DFT results

According to SevenNet-l3i5 (machine-learned potential), Na6Te2O8FCl in Fm-3m has an enthalpy of formation of -1.57 eV/atom.

At the DFT-PBE level, Ba₃ZrTi₂O₉ in #99 (remark: doubtful: it includes the strain energy of another functional's geometry) shows an enthalpy of formation of -3.13 eV/atom.

According to DFT-PBEsol, K2OsCl5Br in I4mm (remark: doubtful: it includes the strain energy of another functional's geometry) has an enthalpy of formation of -1.16 eV/atom.

At the PET-OMat-S (machine-learned potential) level, Pb2SeTe in C2/m (C2/m order) shows an enthalpy of formation of -0.48 eV/atom.